Simulation summary

r2SCAN + a Boltzmann size-effect model run on L12 MgAg3 in Pm-3m, (001) top surface, current along [100], single crystal with fully diffuse surfaces (remark: not checked against measurements; its bulk resistivity comes from a calculation that missed its lab check) finished: square-wire resistivity at 295 K (5 nm wide) = 19.8 μΩ cm, square-wire resistivity at 295 K (10 nm wide) = 11.3 μΩ cm, square-wire resistivity at 295 K (20 nm wide) = 7.03 μΩ cm
ωB97M-V/SMD//B3LYP-D4 run on Si–Si scission by OH⁻(aq) at Si(OH)2-Si in a Si(100) cluster model (edge site, H-terminated Si10 cage), 3 additional explicit water molecules, 1 M etchant, associative mechanism (remark: this method missed its lab check) finished: Gibbs energy barrier at 25 °C (largest rise from the reactants or any minimum reached first) = 61.1 kJ/mol, log10 of the Eyring rate per bond in s⁻¹ (25 °C, 1 mol/L of etchant) = 2.1, log10 of the second-order Eyring rate constant per bond in L mol⁻¹ s⁻¹ (25 °C, dilute limit) = 6.2
rev-vdW-DF2 run on *CH3C(CH)NCCHN → *CH3C(C)NCCHN + *H on the Al/Co-terminated CoAl(110) facet finished: C-H distance in the transition state (breaking bond) = 1.57 Å, magnitude of the transition state's imaginary frequency (rigid slab) = 637 cm-1, net Bader charge on the adsorbate in the transition state = -2.47 e, zero-point correction to the forward barrier = -0.15 eV
B2GP-PLYP-D3(BJ)//ωB97X-D3(BJ) run on gas-phase dissociation TiH(NHMe)3 → TiH(NHMe)2 + NHMe (remark: not checked against measurements) finished: bond dissociation energy at 0 K = 3.80 eV
r2SCAN+rVV10 run on H-covered Si(001)-2×1, with one Sb atom in the nearest like top site that isn't bonded to the site, reaction H* + H* → H2(g) (recombinative desorption) at the two atoms of one dimer (Si-H and Si-H), no H on Sb, 2.36 nm² surface cell (remark: not checked against measurements) finished: reaction energy (to the separated products) = 2.22 eV, reaction energy (to the adsorbed products, before desorption) = 2.17 eV, desorption energy of the gaseous product = 0.05 eV
HSE06 on r2SCAN geometries run on amorphous In-Ga-Zn-O (In:Ga:Zn = 4:2:3), O atom (bonded to 2 Ga and 1 Zn at 1.82 to 1.96 Å), sample 4, generated by quenching, no defect introduced (remark: such values missed their lab check; a learned potential made the glass) finished: quadrupole coupling C_Q of ¹⁷O = 5.05 MHz
LDA on r2SCAN+rVV10 geometries run on a free-standing (111) film of 5 cation layers cut from polar orthorhombic (Pca21) Hf0.5Zr0.5O2, polar axis c, Hf and Zr in alternate planes, 1×2 cell, with 1 × (O²⁻ added on the positive face and O²⁻ taken off on the negative face) per 91 Å² cell (remark: not checked against measurements) finished: surface energy (mean of both faces) = 1.5 J/m², energy relative to the bulk monoclinic (P21/c) phase = 477.6 meV per cation, energy of the crystal that it was cut from relative to the bulk monoclinic (P21/c) phase = 43.3 meV per cation, energy change from the bare film (per pair of charges put on the faces, negative if favorable) = -0.649 eV, vacuum level at the polarization's positive face minus that at its negative face = 0.22 eV
ωB97M-V//ωB97X-D3(BJ) run on gas-phase dissociation TiCp2Cl⁺ → TiCp2 + Cl⁺ (remark: not checked against measurements) finished: dissociation energy at 0 K = 10.31 eV